First-principles data

With DFT-HSE06, we obtain for Sr on Si's site in 4H-SiC (P63mc) (4H polytype, quasi-cubic (k) Si site, charge -2) (remark: from a small supercell, whose images affect the defect strongly) a distance from Sr to C (the 3 nearest C) of 2.29 Å, a stretching force constant between Sr and C (the 3 nearest C) of 11.4 eV/Å², a distance from Sr to C (the 4th nearest C) of 2.32 Å and a stretching force constant between Sr and C (the 4th nearest C) of 10.2 eV/Å².